Formula, Theory, Remark, Result
amorphous Ge25In11Si5Se59, r2SCAN with HSE06's shift, "a learned potential made the glass; this method failed a lab check: Tauc gap, between like materials", calculated Tauc bandgap E_g 1.45 eV
a-Se0.57Sb0.28Ge0.1Te0.05, r2SCAN with HSE06's shift, "a learned potential made the glass; this method failed a lab check: Tauc gap, between like materials", calculated Tauc bandgap E_g 1.52 eV
amorphous Ta58Bi25Zn9Al8 oxide, r2SCAN with HSE06's shift, a learned potential made the glass, calculated Tauc bandgap E_g 4.35 eV; refractive index at 633 nm 2.164
a-Se0.5Te0.37Ge0.13, r2SCAN with HSE06's shift, "a learned potential made the glass; this method failed a lab check: Tauc gap, between like materials", calculated Tauc bandgap E_g 0.880 eV
a-Nb0.81La0.19O2.31, r2SCAN with HSE06's shift, a learned potential made the glass, calculated Tauc bandgap E_g 4.35 eV
a-Sb0.6S0.32As0.08, r2SCAN with HSE06's shift, "a learned potential made the glass; this method failed a lab check: Tauc gap, between like materials", calculated Tauc bandgap E_g 0.552 eV
a-Ti0.74Bi0.26O1.87, r2SCAN with HSE06's shift, a learned potential made the glass, calculated Tauc bandgap E_g 3.67 eV; refractive index at 633 nm 2.424
a-Si0.57B0.19Al0.12Zr0.12O1.85, r2SCAN with HSE06's shift, a learned potential made the glass, calculated Tauc bandgap E_g 5.88 eV; refractive index at 633 nm 1.565
a-Se0.49Ge0.36In0.09As0.06, r2SCAN with HSE06's shift, "a learned potential made the glass; this method failed a lab check: Tauc gap, between like materials", calculated Tauc bandgap E_g 0.828 eV
amorphous Zr50Ti42La8 oxide, r2SCAN with HSE06's shift, a learned potential made the glass, calculated Tauc bandgap E_g 4.32 eV; refractive index at 633 nm 2.262
a-Ta0.61Ge0.28Bi0.11O2.25, r2SCAN with HSE06's shift, a learned potential made the glass, calculated Tauc bandgap E_g 4.65 eV; refractive index at 633 nm 2.046
a-Zr0.83Si0.17Ox, r2SCAN with HSE06's shift, a learned potential made the glass, calculated Tauc bandgap E_g 5.27 eV; refractive index at 633 nm 2.086
a-Si0.64Ca0.28P0.08O1.76, r2SCAN with HSE06's shift, a learned potential made the glass, calculated Tauc bandgap E_g 6.80 eV; refractive index at 633 nm 1.573
a-Si0.58Al0.21Li0.21O1.58, r2SCAN with HSE06's shift, a learned potential made the glass, calculated Tauc bandgap E_g 6.66 eV; refractive index at 633 nm 1.511
a-Ca0.34Si0.28B0.22Al0.16O1.47, r2SCAN with HSE06's shift, a learned potential made the glass, calculated Tauc bandgap E_g 6.46 eV; refractive index at 633 nm 1.630
"amorphous boron aluminum yttrium oxynitride (Al/(B+Al+Y) = 0.3, Y/(B+Al+Y) = 0.08, N/(N+O) = 0.25)", r2SCAN with HSE06's shift, a learned potential made the glass, calculated Tauc bandgap E_g 5.19 eV; refractive index at 633 nm 1.685